Calculated properties

crystal & symmetry & case & functional & remark & result \\
\hline
(001)-oriented tetragonal TiHfGe surface & I4/mmm, No. 139 & 14.7 Å film & optPBE-vdW & - & density of electronic states g(E) within roughly 0.2 eV on either side of the Fermi level 0.924 states/eV per atom \\
MnAu2Sn6 & Immm & (100) surface, 9.0 Å film & r2SCAN & - & avg. NN distance r$_{NN}$ 2.808 Å; slab thickness d between the centres of the outermost atoms 6.889 Å; shortest interatomic distance 2.759 Å \\
(001)-oriented tetragonal NbTa$_{2}$O$_{6}$ surface & P4$_{2}$/mnm, No. 136 & 13.0 Å film & r²SCAN+D3(BJ) & - & surface energy γ 2.14 J m-2 \\
monoclinic Ga$_{6}$In$_{2}$Se$_{7}$S & Cm, No. 8 & - & r²SCAN+D3(BJ) & - & E$_{f}$ -0.68 eV/atom \\
Bi4As2S3 & P-3m1 & Br substituting for S (3-fold site), 1 in 12 & r²SCAN+D3(BJ) & - & unit-cell parameter a 4.142 Å; unit cell dimension c 16.20 Å; ⟨d⟩ from the doped site to its 3 NNs 3.046 Å; change in cell volume per atom 1.775 % \\
orthorhombic AlGa$_{4}$InP$_{6}$ & Pmm2, No. 25 & substitutional Si on the Ga site (site 2 of 4), 1 in 8 & HSE06 & - & calculated maximum gap around the Fermi energy 1.671 eV; calculated E$_{gap}$ (HOMO-LUMO) 0.000 eV \\
cubic Mg$_{4}$SeO$_{3}$ & Pm$\bar{3}$m, No. 221 & - & ωB97X & - & threshold energy for strong absorption (10 per micrometer) 9.853 eV; power reflection coefficient at 589 nm 6.198 %; index of refraction n for 589 nm light 1.663; absorption index k at 589 nm 0.000; index of refraction n for 193 nm light 1.774; absorption index k at 193 nm 0.000 \\
orthorhombic AlInCu & Ima2, No. 46 & - & PET-OMat-S (machine-learned potential) & - & arithmetic mean of the Voigt and Reuss shear moduli 19.39 GPa; aggregate Young's modulus Y (VRH) 53.48 GPa; Hill-averaged Poisson ratio 0.379 \\
Mo$_{2}$ZrSe$_{4}$Te$_{2}$ & - & neutral vacancy on the Te sublattice (next to 1 Mo and 2 Zr) in a sheet, 27-atom cell & PBEsol & - & density of electronic states g(E) within roughly 0.4 eV on either side of the Fermi level 0.452 states/eV per atom \\
(110)-oriented cubic AlWNbTi surface & F$\bar{4}$3m, No. 216 & 6.7 Å film & HSE06 & doubtful: it includes the strain energy of another functional's geometry & surface energy γ 2.47 J m-2 \\
(100)-oriented monoclinic BaPt$_{2}$GeBi surface & P2$_{1}$/m, No. 11 & 9.5 Å film & r²SCAN+SOC & - & surface energy γ 0.59 J m-2 \\
rhombohedral RuY$_{3}$O$_{6}$ & R$\bar{3}$, No. 148 & neutral Cu interstitial defect, 40-atom cell & PBEsol & - & total spin moment per cell 3 μ_B; largest local spin magnetic moment μ$_{spin}$ 0.936 μ_B \\
monoclinic ordered AlAs$_{0.375}$Sb$_{0.625}$ & Pm, No. 6 & neutral As antisite on the Sb site (site 1 of 4), 64-atom cell, from the pure elements & optB86b-vdW & doubtful: it includes the strain energy of another functional's geometry & formation energy E$_{f}$ -0.70 eV \\
B2 ruthenium aluminide & - & substitutional Hf on the Al site, 1 in 16 & r2SCAN & - & unit-cell parameter a 3.001 Å; ⟨d⟩ from the doped site to its 8 NNs 2.663 Å; change in cell volume per atom 1.832 % \\
trigonal W$_{7}$Ti$_{2}$ & P$\bar{3}$m1, No. 164 & - & HSE06 & - & density of electronic states g(E) within roughly 0.4 eV on either side of the Fermi level 0.572 states/eV per atom \\
monoclinic Sn$_{2}$Zn$_{4}$SiGeN$_{8}$ & Pm, No. 6 & - & PBEsol & - & threshold energy for strong absorption (10 per micrometer) 2.964 eV; power reflection coefficient at 589 nm 21.02 %; index of refraction n for 589 nm light 2.662; absorption index k at 589 nm 0.267; index of refraction n for 193 nm light 2.465; absorption index k at 193 nm 1.296 \\
(11$\bar{2}$0)-oriented rhombohedral ordered Hf$_{0.5}$Zr$_{0.5}$Cu$_{3}$ surface & R$\bar{3}$, No. 148 & 11.1 Å film & r2SCAN & - & avg. NN distance r$_{NN}$ 2.477 Å; slab thickness d between the centres of the outermost atoms 9.870 Å; shortest interatomic distance 2.390 Å \\
orthorhombic SnCdPAs & I2$_{1}$2$_{1}$2$_{1}$, No. 24 & substitutional Ge on the As site, 1 in 10 & PBEsol & doubtful: it relaxed to a cell whose proportions differ from the given one's by over 8% & substitution energy E$_{sub}$ 0.97 eV \\
orthorhombic Ga$_{7}$BAs$_{4}$Sb$_{4}$ & Amm2, No. 38 & substitutional Zn on the Ga site (site 3 of 5), 1 in 14 & r²SCAN+rVV10 & doubtful: it includes the strain energy of another functional's geometry & substitution energy E$_{sub}$ 0.35 eV \\
Ca3PtGa3Sn2 & P31m & Bi substituting for Sn, 1 in 6 & r2SCAN & - & substitution energy E$_{sub}$ -0.35 eV \\
(11$\bar{2}$0)-oriented trigonal Hg$_{3}$S$_{2}$Se surface & P3m1, No. 156 & 8.4 Å film & WC & doubtful: the cells may differ in a second way, such as a distortion that only some of them made, so their differences needn't come from the stated change & ionisation energy 5.39 eV \\
CuSr$_{2}$ & - & film with its surfaces parallel to the (110) planes, about 8 Å thick, with Au for the outermost Cu & LDA & - & density of electronic states g(E) within roughly 0.2 eV on either side of the Fermi level 1.081 states/eV per atom \\
(100)-oriented tetragonal Cu$_{2}$Mg$_{2}$Ca surface & I4/mmm, No. 139 & 6.2 Å film & PBEsol & - & density of electronic states g(E) within roughly 0.2 eV on either side of the Fermi level 0.458 states/eV per atom \\
trigonal AlCuCo & P3m1, No. 156 & neutral Co antisite on the Al site, 27-atom cell & PBEsol & - & density of electronic states g(E) within roughly 0.4 eV on either side of the Fermi level 0.861 states/eV per atom; near-E$_{F}$ spin polarization -39.88 %; total spin moment per cell 9.534 μ_B; largest local spin magnetic moment μ$_{spin}$ 1.167 μ_B \\